{"compound": "orthorhombic palladium monogermanide", "method": "revPBE", "density of states within about 0.4 eV of the Fermi level [states/eV per atom]": 0.295}